First-principles data

In6GaAlN6P2 in Cm by r2SCAN → average P-site bond length (4 nearest neighbors) 2.425 Å
Ga4Al3InAs6P2 in Cm by HSE06 → average P-site bond length (4 nearest neighbors) 2.414 Å